Calculated properties

Formula & Space group & System & Method & Calculated bandgap energy [eV] & measured \\
\hline
wurtzite ZnS & - & (0001) plane strained biaxially by +0.75% & DFT-r2SCAN & 2.77 & unstrained ZnS (2H, P63mc): band gap = 3.91 eV (2 K, gap at Gamma) \\
rhombohedral InAlO$_{3}$ & R3m & (0001) plane strained biaxially by -0.5% & HSE06@PBE & 3.98 & - \\